Calculated properties

Q: What does r2SCAN meta-GGA give for Heusler Cu2TiAl?
A: The D_calc is 6.27 g/cc, the energy relative to competing phases is -21 meV atom⁻¹, the E_coh is 4.35 eV atom⁻¹ and the Fermi-level density of states is 0.40 per eV per atom.

Q: What does r²SCAN+rVV10 give for CsAuTe (Pmma)?
A: The D_calc is 6.51 g/cc, the energy relative to competing phases is -57 meV atom⁻¹ and the E_coh is 3.16 eV atom⁻¹.